{"formula": "trigonal In8N5P3", "sg": "#156", "case": "under biaxial strain of -1.5% in the (0001) plane", "xc": "PBE+D3(BJ)", "calculated energy gap [eV]": 0.0}